Computed values

Formula  Space group  Case  Theory  Result  expt.
cubic Ni₂ZnSb  Fm3̄m, cubic  -  r2SCAN  elastic shear modulus 29 GPa; E 82 GPa  -
SrCu2GeSe4  Ama2  -  r2SCAN  D_calc 5.24 g/cm3; signed distance to the hull of all other phases (positive above) 12 meV/atom; crystal binding energy relative to isolated atoms 3.76 eV per atom  density = 5.279 g/cm³ (orthorhombic, single crystal, from X-ray cell)
orthorhombic GaAl₄Sb₅  Imm2, orthorhombic  -  HSE06+D3  calculated VBM–CBM gap 1.58 eV  Al0.8Ga0.2Sb (alloy, F-43m): band gap = 1.49 eV (300 K, cast ingot, p-type 8.6e17 to 2.8e18 cm-3, optical)
In4Sb3As  P-43m  (110) surface  r2SCAN+rVV10  surface formation energy 0.57 J/m2  -